First-principles data

lithium in place of an zirconium atom in amorphous Ru₅₀Zr₅₀, mean of the per-site values by PBEsol on r2SCAN geometries (remark: not checked against measurements; a learned potential made the glass; only 1 site gave a value; sites were chosen for an easy hop of the host's atom) -> binding energy to a neighbouring Zr vacancy (positive if they attract) -0.03 eV